| compound | space group | functional | density of states within about 0.2 eV of the Fermi level [states/eV per atom] |
|---|---|---|---|
| SrAg4Ge3 (strontium silver germanide) | P4/mmm, #123 | rev-vdW-DF2 | 0.370 |